First-principles data

* Pd2Co in I4/mmm: DFT-r2SCAN unscreened free-electron (Drude) plasma energy 6.53 eV, smallest principal Drude plasma energy ħω_p 5.80 eV, first (lowest) plasmon energy 8.24 eV, Q_LSP (−ε′/ε″) at 633 nm 0.58, opaque-surface solar absorptance α_sol 29 %, visible light transmission (VLT) through a 10 nm film 20 %
* In3AgPtIrY3 in P-6: DFT-r2SCAN unscreened free-electron (Drude) plasma energy 3.75 eV, smallest principal Drude plasma energy ħω_p 2.86 eV, opaque-surface solar absorptance α_sol 43 %, visible light transmission (VLT) through a 10 nm film 24 %, mean interband ε″ (800–2500 nm) 27
* MgPt9Ga2 in P4/mmm: DFT-r2SCAN unscreened free-electron (Drude) plasma energy 4.58 eV, smallest principal Drude plasma energy ħω_p 4.09 eV, first (lowest) plasmon energy 20.94 eV, opaque-surface solar absorptance α_sol 39 %, visible light transmission (VLT) through a 10 nm film 11 %, width of the energy range where the principal components of Re ε differ in sign 0.00 eV
* Pt2FeZr in P4/mmm: DFT-r2SCAN unscreened free-electron (Drude) plasma energy 4.12 eV, smallest principal Drude plasma energy ħω_p 3.86 eV, first (lowest) plasmon energy 13.88 eV, opaque-surface solar absorptance α_sol 44 %, visible light transmission (VLT) through a 10 nm film 14 %, width of the energy range where the principal components of Re ε differ in sign 0.00 eV
* Au8Cu2Ge in Immm: DFT-r2SCAN unscreened free-electron (Drude) plasma energy 5.80 eV, smallest principal Drude plasma energy ħω_p 5.02 eV, Q_LSP (−ε′/ε″) at 633 nm 0.93, opaque-surface solar absorptance α_sol 28 %, visible light transmission (VLT) through a 10 nm film 30 %, width of the energy range where the principal components of Re ε differ in sign 0.00 eV
* Zn2AuCa in Cmcm: DFT-r2SCAN unscreened free-electron (Drude) plasma energy 4.41 eV, smallest principal Drude plasma energy ħω_p 3.09 eV, first (lowest) plasmon energy 11.11 eV, Q_LSP (−ε′/ε″) at 633 nm 1.2, opaque-surface solar absorptance α_sol 24 %, visible light transmission (VLT) through a 10 nm film 31 %
* In8IrYb2 in P4/mmm: DFT-r2SCAN unscreened free-electron (Drude) plasma energy 4.13 eV, smallest principal Drude plasma energy ħω_p 3.22 eV, first (lowest) plasmon energy 12.10 eV, Q_LSP (−ε′/ε″) at 633 nm 0.44, opaque-surface solar absorptance α_sol 32 %, visible light transmission (VLT) through a 10 nm film 16 %
* In6AgMg5 in Immm: DFT-r2SCAN unscreened free-electron (Drude) plasma energy 8.37 eV, smallest principal Drude plasma energy ħω_p 8.05 eV, first (lowest) plasmon energy 11.45 eV, Q_LSP (−ε′/ε″) at 633 nm 0.87, opaque-surface solar absorptance α_sol 17 %, visible light transmission (VLT) through a 10 nm film 13 %
* MnFeN2 in I-42d: DFT-r2SCAN unscreened free-electron (Drude) plasma energy 1.88 eV, first (lowest) plasmon energy 9.93 eV, opaque-surface solar absorptance α_sol 54 %, visible light transmission (VLT) through a 10 nm film 32 %, width of the energy range where the principal components of Re ε differ in sign 0.00 eV, mean interband ε″ (800–2500 nm) 23
* ZnPdCa in P-62m: DFT-r2SCAN unscreened free-electron (Drude) plasma energy 4.58 eV, smallest principal Drude plasma energy ħω_p 4.50 eV, first (lowest) plasmon energy 10.39 eV, Q_LSP (−ε′/ε″) at 633 nm 1.3, opaque-surface solar absorptance α_sol 30 %, visible light transmission (VLT) through a 10 nm film 41 %
* Al8Mn4Gd in I4/mmm: DFT-r2SCAN unscreened free-electron (Drude) plasma energy 3.73 eV, smallest principal Drude plasma energy ħω_p 3.62 eV, first (lowest) plasmon energy 16.70 eV, opaque-surface solar absorptance α_sol 43 %, visible light transmission (VLT) through a 10 nm film 27 %, width of the energy range where the principal components of Re ε differ in sign 0.00 eV
* Au5Sr3 in Cmcm: DFT-r2SCAN unscreened free-electron (Drude) plasma energy 3.15 eV, smallest principal Drude plasma energy ħω_p 2.56 eV, Q_LSP (−ε′/ε″) at 633 nm 0.05, opaque-surface solar absorptance α_sol 45 %, visible light transmission (VLT) through a 10 nm film 36 %, width of the energy range where the principal components of Re ε differ in sign 0.00 eV